trigonal Ta3C2S2 (P3m1); r²SCAN; net magnetic moment μ 0.00 μ_B/atom
hexagonal Hg3Ti6N4 (P6_3/mmc); r²SCAN; mass per unit volume 9.08 g/cm3; cohesive energy 5.02 eV atom⁻¹; D(EF) 0.293 per eV per atom
tetragonal Ba5Ge3 (001) surface (P4/ncc); GGA-PBEsol; electron work function 3.00 eV
hexagonal YPt2Sn (10-16) surface (P6_3/mmc); r²SCAN; surface energy 1.37 J m-2
orthorhombic Cs12Ag5BiCuV5Te20Se4 (F222); r²SCAN+rVV10; rigidity modulus 5 GPa; Young's modulus 13 GPa
Lu2Mg2Rh3Te8 (R-3m); rev-vdW-DF2; net magnetic moment μ 0.00 μ_B/atom
monoclinic Ho2MgHfO6 (P2_1/c); r²SCAN; bulk modulus K 164 GPa
hexagonal ZrMnGe (P-62m); r²SCAN; net magnetic moment μ 0.96 μ_B/atom
trigonal TiTaW2C4 (P-3m1); r²SCAN; net magnetic moment μ 0.00 μ_B/atom
monoclinic LiAgSiS3 (P2_1/c); r²SCAN+rVV10; computed energy gap 2.68 eV
hexagonal InTi4N3 (10-10) surface (P6_3/mmc); r²SCAN; electron work function 3.37 eV
Mg2Si2As3P (C2), (11-1) surface; r²SCAN; surface energy 0.77 J m-2
orthorhombic Ag9Au17Sb (Imm2); r²SCAN; bulk modulus K 130 GPa
orthorhombic Mg10Cd4SnTe16 (Imm2); r²SCAN+rVV10; static dielectric constant 8.7
monoclinic AgMgGe22O46 (P2/m); r²SCANh; mass per unit volume 6.11 g/cm3; energy above the convex hull of competing phases 65 meV atom⁻¹
cubic V4Mn3Fe (Im-3m); r²SCAN; volume per atom 13.3 Å3/atom